Computed values

Within PET-OMat-S+D3(BJ) (machine-learned potential), InGa₄Sb₅ (space group I4̄m2) (remark: without LO-TO splitting) is found to have a highest phonon wavenumber at q = 0 (without LO–TO splitting) of 222 cm^-1.
Within PET-MAD-S 1.6+D3(BJ) (machine-learned potential), LaHTeSe (space group Pm) (remark: without LO-TO splitting) is found to have a highest phonon wavenumber at q = 0 (without LO–TO splitting) of 2354 cm^-1.